GeAsH [R3m, no. 160] by at 0 K, PBEsol → largest clamped electro-optic coefficient 11.08 pm/V, maximum n³r (clamped) 89.9 pm/V, maximum ratio of clamped n³r to the dielectric constant in the field direction 22.18 pm/V